Calculated properties

| Crystal | Space group | System | Theory | Remark | Result |
|---|---|---|---|---|---|
| antifluorite Li$_{2}$O | - | nonmagnetic calculation | r2SCAN | - | calculated E$_{g}$ (direct) 6.21 eV |
| C2H4O2SeS | Pc | (110) surface | r2SCAN+rVV10 | - | specific surface energy 0.23 J/m2 |
| O$_{6}$ScV$_{2}$ | Cm | - | r2SCAN+U | - | volume per atom 13.4 Å3/atom |
| MnO$_{6}$SbSr$_{2}$ | I4/m | - | HSE06 | - | calculated E$_{g}$ (direct) 2.78 eV |
| B3 BeTe | - | - | r2SCAN+rVV10 | - | area-weighted mean surface energy from the Wulff construction 0.59 J/m2; flatness of the equilibrium crystal shape 1; equilibrium crystal shape (ECS) elongation 1; particle sphericity from the Wulff construction 0.90; formation energy ΔE$_{f}$ for a 5 nm crystallite -0.352 eV atom⁻¹ |
| CeIn2Bi | P4/mmm | (111) surface | r2SCAN | - | r²SCAN adsorption energy E$_{ads}$ of molecularly adsorbed H$_{2}$O -0.87 eV |
| ordered In$_{0.25}$Al$_{0.75}$P | P$\bar{4}$3m | - | r2SCAN | - | heat of formation -0.64 eV atom⁻¹ |
| HfFeAl | Amm2 | - | r2SCAN | - | volume per atom 15.6 Å3/atom |
| O$_{4}$PbPt$_{2}$ | P$\bar{1}$ | - | r2SCAN | - | G 57 GPa; modulus of elasticity 146 GPa |
| Ca2CuGe | Amm2 | - | r2SCAN | - | G 26 GPa; modulus of elasticity 66 GPa |
| CoGe$_{4}$Ni$_{3}$ | P2$_{1}$/m | - | RPBE | on (012) | electrochemical double layer capacitance per unit area at the RPBE level 16.4 μF/cm²; E$_{pzc}$ from RPBE -0.20 V |
| C$_{6}$Ta$_{5}$Zr | C2/m | (10$\bar{1}$) slab | the study of adsorption in HSE06+D4 (starting from r2SCAN's structures) | - | ΔE_O* (HSE06+D4) 0.00 eV |